Computed values

MACE-MPA-0 (machine-learned potential) gives Cs2OsO4 in I-42m a formation energy of -1.54 eV per atom.
hybrid DFT (HSE06) predicts that TaIrNiZn(100) surface in I-4m2 (3.9-Å-thick slab) has a density of states within about 0.2 eV of the Fermi level of 0.266 states/eV per atom.
DFT (PBEsol) gives Mg2ZnGa9 in P4/mmm a density of states within about 0.4 eV of the Fermi level of 0.354 states/eV per atom.
HISS gives the (110) surface of Pb3Sn2SeTe4 in I4/mmm (6.3 Å film) a calculated smallest direct gap of 1.110 eV.